NbPt$_{6}$Sn (No. 123), neutral H at an interstitial site, 32-atom host supercell, chemical potentials taken from the elemental phases
functional: MS-B86bl
remark: doubtful: it includes the strain energy of another functional's geometry
defect formation enthalpy ΔH$_{f}$: 1.15 eV

Pb7SnSe8 (P-1), neutral Sn-on-Se antisite (site 4 of 4), 32-atom cell, from the pure elements
functional: DFT (PBEsol)
remark: doubtful
defect formation enthalpy ΔH$_{f}$: 2.25 eV